Computed values

Within r2SCAN, MgAl2Ge2 (P-3m1) is found to have a lowest formation energy of an A_B + B_A antisite defect pair of 1.09 eV.
Ba2Ag2HfSe5 (C2/m) was studied in HSE06, where its lowest formation energy of an A_B + B_A antisite defect pair equals 0.94 eV.
Within r2SCAN, LaAgSb2 (P4/nmm) is found to have a lowest formation energy of an A_B + B_A antisite defect pair of 2.31 eV.
Within r2SCAN, Fe2Co2Ge (R-3m) is found to have a lowest formation energy of an A_B + B_A antisite defect pair of 0.33 eV.
Within r2SCAN, HgZn3Te4 (Pmn21) is found to have a lowest formation energy of an A_B + B_A antisite defect pair of 0.08 eV.
Within r2SCAN, HoY3 (P63/mmc) is found to have a lowest formation energy of an A_B + B_A antisite defect pair of 0.00 eV.
B2 HfCo (Pm-3m) was studied in r2SCAN, where its lowest formation energy of an A_B + B_A antisite defect pair equals 3.63 eV.
Ni5Pt7 (C2/m) was studied in r2SCAN, where its lowest formation energy of an A_B + B_A antisite defect pair equals -0.14 eV.